Compound & Symmetry & experimental value & Functional & E$_{form}$ [eV per atom] \\
\hline
BeSiN$_2$ & Pca2$_1$, no. 29 & - & r2SCAN & -1.4 \\
Gd$_6$WO$_{12}$ & R$\bar{3}$, no. 148 & Gd6WO12 (phase not stated): formation enthalpy -6410.3 kJ/mol (298 K) & r2SCAN & -3.5 \\
Ta$_3$V$_4$C$_5$As$_3$ & P3m1, no. 156 & - & r2SCAN & -0.6 \\
Rh$_5$AgIn$_6$ & Pmmm, no. 47 & - & r2SCAN+rVV10 & -0.4 \\
Na3CuAgTlAs2 & P1 & - & r2SCAN & -0.3 \\
Gd$_2$HfO$_5$ & Cmcm, no. 63 & - & r2SCAN & -3.7 \\
ordered W$_{0.5}$Mo$_{0.5}$Se$_{1.5}$S$_{0.5}$ & P$\bar{6}$m2, no. 187 & - & HSE06 & -0.8 \\
Sr$_3$Y$_{68}$U$_2$Mo$_{11}$O$_{144}$ & P$\bar{1}$, no. 2 & - & r2SCAN & -3.5 \\